First-principles data

Q: What does LAK on r2SCAN geometries give for an O atom (of a hydroxyl; neighbours Ga at 1.86 Å (which has 4 O), Zn at 1.92 Å (4 O); H at 0.982 Å; 0.98 Å from the defect) at interstitial H (charge +1; as a hydroxyl; nearest metals Ga at 2.4 Å, Zn at 2.4 Å, In at 3.1 Å, Ga at 3.3 Å and Ga at 3.3 Å) in amorphous InGaZnO4 with a low mass density of 5.24 g cm⁻³ (remark: such values missed their lab check; a learned potential made the glass)?
A: The ¹⁷O quadrupole coupling C_Q (eQV_zz/h) is 6.52 MHz and the EFG tensor asymmetry is 0.88.